r²SCAN run on BaCaLi3N4P (space group Cc) finished: net magnetization = 0.00 Bohr magnetons per atom
r²SCAN run on Rh2Sb (space group Pnma) finished: net magnetization = 0.00 Bohr magnetons per atom